Simulation summary

formula & space group & case & theory & remark & result \\
\hline
MgAu2AgAl2(10-10) surface & P-3m1 & 15.5 Å film & N12 & - & N(E) within ~0.2 eV of E_F 0.351 states/eV per atom \\
ScZr3Cu4 & P4/mmm & - & DFT (r2SCAN) & - & N(E) within ~0.2 eV of E_F 1.131 states/eV per atom \\
Hf5NbFe4 & P4/mmm & - & DFT-PBEsol & - & N(E) within ~0.2 eV of E_F 0.542 states/eV per atom; VRH shear modulus G 75.31 GPa; E_VRH 197.6 GPa; stiffness matrix element C11 319.5 GPa; stiffness matrix element C12 109.1 GPa; stiffness matrix element C13 113.8 GPa \\
V5Ge & Cmmm & - & BLYP & - & N(E) within ~0.2 eV of E_F 0.953 states/eV per atom \\
PdZrSb2 & - & (100) thin film, about 8 Å thick (on the ordered crystal's own axes), with As for the outermost Sb & DFT-PBEsol & doubtful & N(E) within ~0.2 eV of E_F 0.733 states/eV per atom \\
CaNbB4 & - & (11-20) film, about 8 Å thick, with Sr for the outermost Ca & optB88-vdW & - & N(E) within ~0.2 eV of E_F 0.411 states/eV per atom \\
MnPdTe2 & R3m & sheet, 3 layers & DFT (r2SCAN) & - & N(E) within ~0.2 eV of E_F 0.442 states/eV per atom; spin polarisation in the vicinity of the Fermi level 27.56 %; maximum atom-resolved spin moment 4.119 μ_B \\
Ag4Al3 & Immm & - & DFT (LDA) & - & N(E) within ~0.2 eV of E_F 0.290 states/eV per atom \\
SrMg2Rh(11-20) surface & R3m & 9.2 Å film & hybrid DFT (HSE06) & - & N(E) within ~0.2 eV of E_F 0.466 states/eV per atom \\
Zr5Zn4Ga & P4/mmm & (110) surface, 8.7 Å film & DFT (r2SCAN) & - & N(E) within ~0.2 eV of E_F 0.820 states/eV per atom \\
KRh2P2 & I4/mmm & (100) surface, 3.9 Å film & r2SCAN+D3(BJ)-ATM & - & N(E) within ~0.2 eV of E_F 0.811 states/eV per atom \\
SrMg2PtSi(100) surface & I4mm & 8.8 Å film & hybrid DFT (HSE06) & - & N(E) within ~0.2 eV of E_F 0.307 states/eV per atom \\